Computed values

At the r²SCAN+D3(BJ) level, the Cd(V) defect (site 2 of 2) in V2TiMoS8 in Pmm2 (substitution level 1/4) shows a substitution energy of 5.06 eV.

According to HSE, Au4Al(101) surface in I4/m (film thickness 11.6 Å) (remark: doubtful: it includes the strain energy of another functional's geometry) has a surface energy of 1.11 J/m².

According to r²SCAN, Ag4AuSn in C2/m has a volume of 18.3 Å³ per atom.

At the LDA+U level, YNiF5 in C2/c (remark: not the ground state) shows a calculated band gap of 3.66 eV.

According to r²SCAN+D3(BJ), Ge3As2P in C2/m has a mean spacing of the layers of 6.707 Å.

According to HSE, a neutral Ir interstitial in Sr2ScIr4Ge3 in P-4m2 (30-atom cell) has a density of states within about 0.4 eV of the Fermi level of 0.316 states/eV per atom.

At the HSE level, the Vac(Pd)^0 defect (site 2 of 4) in Pd13Tl9 in P-3m1 (thallium-rich, 44 atoms/cell) (remark: doubtful: it includes the strain energy of another functional's geometry) shows a formation energy of 0.53 eV.

According to mTASK, a neutral Rh-on-Cd antisite in CdRh2O4 in Fd-3m (28-atom cell) has a net spin moment of the cell of 3 μB and a largest spin moment on one atom of 2.196 μB.

According to MACE-MPA-0 (machine-learned potential), Hf5Ru4Ni in P4/mmm has a shear modulus (Hill average) of 69.60 GPa, a Young's modulus (Hill average) of 184.4 GPa, an elastic constant C11 of 305.3 GPa, an elastic constant C12 of 116.4 GPa, an elastic constant C13 of 121.9 GPa and an elastic constant C33 of 251.8 GPa.

At the rMS-RPBEl level, TiRhPdGa in I-4m2 shows a density of states within about 0.4 eV of the Fermi level of 0.466 states/eV per atom.

At the r²SCAN level, an isolated sheet of ordered NbPtSe1.5S0.5Te2 (remark: doubtful: the cells may differ in a second way, such as a distortion that only some of them made, so their differences needn't come from the stated change) shows a mean distance from Se to its 3 nearest neighbours of 2.603 Å and a mean distance from S to its 3 nearest neighbours of 2.428 Å.

At the PET-OMat-S (machine-learned potential) level, Ru2Ni in Cmcm shows a formation energy of 0.05 eV per atom.

At the r²SCAN level, the (001) surface of VW in Imma (13.0 Å film) shows a surface energy of 3.16 J/m².

According to r²SCAN, the Vac(Si)^0 defect (next to 1 Ir and 8 Ni) in IrNi3Si2 in Pmc2_1 (24 atoms/cell) has a mean outward shift of the defect site's first shell of neighbours of 0.006 Å and a largest shift of a host atom of 0.211 Å.

According to SevenNet-0 (machine-learned potential), Cs2IrFCl5 in I4mm has a formation energy of -1.47 eV per atom.

According to mBEEF, CsCuSe in Cmcm (remark: doubtful) has a hole mass (harmonic mean over directions) of 0.708 m_e.

According to vdW-DF-cx, Hf3ZrSe6Te2 in Cm (remark: doubtful: it includes the strain energy of another functional's geometry) has a formation energy of -1.27 eV per atom.

According to r²SCAN, the (10-10) surface of KBiS2 in P-3m1 (3.5 Å film) has a surface energy of 0.55 J/m².

According to r²SCAN, the Mo(P) defect in low-temperature monoclinic bismuth phosphate (substitution level 1/4) (remark: doubtful: the result may have an error that comes from the set-up or the analysis) has a largest spin moment on one atom of 0.489 μB.

At the GGA-PBEsol level, MoInO4 in C2/c shows a volume of 11.6 Å³ per atom.

At the HISS level, neptunium tribromide(0001) surface in P6_3/m (film thickness 6.5 Å) (remark: doubtful) shows an ionization energy of 6.87 eV.

According to r²SCAN, Mg substituting for Ca in CaGe2O5 in P-1 (1 in 4) has a substitution energy of 1.68 eV.

According to GGA-PBEsol, the Ge(i)^0 defect in Sc7Ge2Te2 in Imm2 (33 atoms/cell) has a density of states within about 0.4 eV of the Fermi level of 0.952 states/eV per atom.

At the HSE level, Y6AuAg5(001) surface in P2/m (film thickness 7.6 Å) shows a calculated band gap of 0.00 eV.

At the BEEF-vdW level, the Vac(Na)^0 defect (site 1 of 2) in sodium hexachloromolybdate(III) in P-31c (40 atoms/cell) shows a net spin moment of the cell of 11 μB and a largest spin moment on one atom of 2.496 μB.

At the WC level, the Vac(Cs)^0 defect in CsCuSe4 in P2_12_12_1 (48 atoms/cell) (remark: doubtful) shows a calculated widest gap near the Fermi level of 0.537 eV.

At the r²SCAN level, the Nb(Ta) defect (site 2 of 2) in Ta3W4Mo in P4/mmm (substitution level 1/12) shows a substitution energy of 0.14 eV.

According to r²SCAN, HfZr2Zn3 in P4/mmm has a lattice constant a of 3.305 Å and a lattice constant c of 9.943 Å.

At the HSE level, IrCo8(001) surface in I4/mmm (film thickness 7.0 Å) (remark: doubtful: the cells may be in different spin or electronic states, so their differences needn't come from the stated change) shows a magnetic moment of 1.87 μB per atom.

At the r²SCAN level, the Pb(Sn) defect (next to 4 Si) in ordered Sn0.375Ge0.375Si0.25 in Pmm2 (substitution level 1/12) shows a lattice constant a of 4.193 Å, a lattice constant b of 4.232 Å, a lattice constant c of 11.99 Å, a mean distance from the doped site to its 4 nearest neighbours of 2.650 Å and a change in volume per atom of 0.551 %.

At the HSE level, Se substituting for Br (2-fold site) in TlPbBr3 in Cmcm (1 in 18) shows a calculated widest gap near the Fermi level of 1.633 eV, a calculated gap between filled and empty levels of 1.431 eV and a net spin moment of the cell of 1 μB.

According to r²SCAN, CdIn2SiAs4 in I-42m has a lattice constant a of 6.013 Å and a lattice constant c of 11.58 Å.